Calculated properties

HSE06 with spin–orbit coupling predicts that n-type carriers in yttrium oxide fluoride (YOF) (space group #62) has a (PF/τ)_max (300 K, abs(S) ≥ 100 μV/K) of 3.1 ×10¹⁰ W/(m K² s).

r²SCAN with spin–orbit coupling gives electrons in Mg2TaN3 (space group C2/m) a maximum power factor per unit relaxation time (PF/τ) at 300 K of 10 ×10¹⁰ W/(m K² s), a maximum power factor per unit relaxation time (PF/τ) at 600 K of 28 ×10¹⁰ W/(m K² s) and a maximum power factor per unit relaxation time (PF/τ) at 900 K of 48 ×10¹⁰ W/(m K² s).

r²SCAN with spin–orbit coupling gives n-type carriers in barium tetrafluoroborate (Ba(BF$_4$)$_2$) (space group #12) a maximum power factor per unit relaxation time (PF/τ) at 300 K of 4.4 ×10¹⁰ W/(m K² s), a maximum power factor per unit relaxation time (PF/τ) at 600 K of 13 ×10¹⁰ W/(m K² s) and a maximum power factor per unit relaxation time (PF/τ) at 900 K of 23 ×10¹⁰ W/(m K² s).

r²SCAN with spin–orbit coupling predicts that n-type carriers in Cd1 Mg5 O6 (space group #12) has a maximum power factor per unit relaxation time (PF/τ) at 300 K of 2.4 ×10¹⁰ W/(m K² s), a maximum power factor per unit relaxation time (PF/τ) at 600 K of 6.7 ×10¹⁰ W/(m K² s) and a maximum power factor per unit relaxation time (PF/τ) at 900 K of 12 ×10¹⁰ W/(m K² s).

HSE06 with spin–orbit coupling predicts that holes in Zn2VN3 (space group Cmc21) has a maximum power factor per unit relaxation time (PF/τ) at 300 K of 10 ×10¹⁰ W/(m K² s), a maximum power factor per unit relaxation time (PF/τ) at 600 K of 27 ×10¹⁰ W/(m K² s) and a maximum power factor per unit relaxation time (PF/τ) at 900 K of 44 ×10¹⁰ W/(m K² s).

r²SCAN with spin–orbit coupling predicts that electrons in Sr2MgP2 (space group Cmc21) has a maximum power factor per unit relaxation time (PF/τ) at 300 K of 5.8 ×10¹⁰ W/(m K² s), a maximum power factor per unit relaxation time (PF/τ) at 600 K of 18 ×10¹⁰ W/(m K² s) and a maximum power factor per unit relaxation time (PF/τ) at 900 K of 34 ×10¹⁰ W/(m K² s).

HSE06 with spin–orbit coupling predicts that n-type carriers in ordered BaZr$_{0.125}$Ti$_{0.875}$O$_3$ (space group #107) has a maximum power factor per unit relaxation time (PF/τ) at 300 K of 7.0 ×10¹⁰ W/(m K² s), a maximum power factor per unit relaxation time (PF/τ) at 600 K of 14 ×10¹⁰ W/(m K² s) and a maximum power factor per unit relaxation time (PF/τ) at 900 K of 21 ×10¹⁰ W/(m K² s).

r²SCAN with spin–orbit coupling predicts that holes in the valence band of Bi1 Te2 (space group #12) (remark: The undoped crystal's own electrons and holes change the coefficient by 10 μV/K or more up to 10¹⁹ per cm³ at 300 K, up to 10¹⁹ at 600 K and up to 10²⁰ at 900 K, and the second set's often at heavier doping and lower temperature too. Those values hang on the gap, and on giving electrons and holes the same relaxation time. r2SCAN usually makes a gap too narrow. HSE06 gives these bands a gap of 0.15 eV) has a maximum power factor per unit relaxation time (PF/τ) at 300 K of 11 ×10¹⁰ W/(m K² s), a maximum power factor per unit relaxation time (PF/τ) at 600 K of 32 ×10¹⁰ W/(m K² s) and a maximum power factor per unit relaxation time (PF/τ) at 900 K of 45 ×10¹⁰ W/(m K² s).

HSE06 with spin–orbit coupling predicts that holes in Ba3SrS4 (space group Cmmm) has a (PF/τ)_max (300 K, abs(S) ≥ 100 μV/K) of 24 ×10¹⁰ W/(m K² s).

HSE06 with spin–orbit coupling predicts that holes in the valence band of Ge3 La1 Ti1 (space group #194) has a maximum power factor per unit relaxation time (PF/τ) at 300 K of 0.010 ×10¹⁰ W/(m K² s).

HSE06 with spin–orbit coupling gives electrons in arsenopyrite-type RhP2 (space group P21/c) a maximum power factor per unit relaxation time (PF/τ) at 300 K of 16 ×10¹⁰ W/(m K² s), a maximum power factor per unit relaxation time (PF/τ) at 600 K of 47 ×10¹⁰ W/(m K² s) and a maximum power factor per unit relaxation time (PF/τ) at 900 K of 74 ×10¹⁰ W/(m K² s).

HSE06 with spin–orbit coupling gives n-type carriers in Cd2 O1 S1 (space group #36) a maximum power factor per unit relaxation time (PF/τ) at 300 K of 1.6 ×10¹⁰ W/(m K² s), a maximum power factor per unit relaxation time (PF/τ) at 600 K of 4.3 ×10¹⁰ W/(m K² s) and a maximum power factor per unit relaxation time (PF/τ) at 900 K of 7.8 ×10¹⁰ W/(m K² s).